First-principles data

formula	system	method	remark	log10(θ) at adsorption-desorption equilibrium for the intact molecule, 250 °C, reactions ignored
bare molybdenum(110)	H2 adsorbed on a full inhibitor layer of chlorotrimethylsilane (bound by SiMe3Cl → SiC3H9* + Cl*; 2.0 per nm²), surface cell area 1.54 nm², p = 10 Pa	transition-state theory on r2SCAN+rVV10	this method missed its lab check on layers' densities and losses	-8.0